Calculated properties

HSE06 hybrid DFT predicts that the Σ51 (551)[1-10] symmetric tilt grain boundary in diamond-cubic Ge (remark: not checked against measurements) has a GB energy of 0.409 J m-2.
optB88-vdW//rev-vdW-DF2 predicts that the reaction Ru(CH2CHCH2)(CH2CCH2)(cod)* → Ru(CH2CHCH2)(cod)* + CH2CCH2* on Ru(0001) (cod: 1,5-cyclooctadiene) (remark: the same calculation in rev-vdW-DF2 missed its lab check; a bond is so stretched that an adsorbate may be little more than its pieces; the barrier may be far too high, as the path may not begin at the reactant's lowest pose) has an activation barrier relative to the adsorbed reactant of 0.32 eV.
HSE06 hybrid DFT gives wurtzite AlN doped with 25% B on the cation sites, with the dopants aligned in continuous columns along the c axis (stress-free, Al36B12N48 cell, single domain) (remark: not checked against measurements) a stiffness tensor element c11 of 461 GPa, a stiffness tensor element c12 of 158 GPa, a stiffness tensor element c13 of 132 GPa, a stiffness tensor element c33 of 391 GPa and a stiffness tensor element c44 of 148 GPa.
BEEF-vdW on rescaled rev-vdW-DF2 geometries gives the Si-terminated (021) surface of C49-TiSi₂ containing one B-on-Ti point defect at a depth of 4.2 Å (axes a < c < b, B relaxes off the site) (remark: the same calculation in rev-vdW-DF2 missed its lab check on pure metals; the real surface would probably be partly covered by its own adatoms; metastable, as a structure with a displaced host atom lies lower) a formation energy of substitutional B at the Ti site relative to BH₃(g) − 3/2 H₂(g) and Ti(s) of 3.54 eV.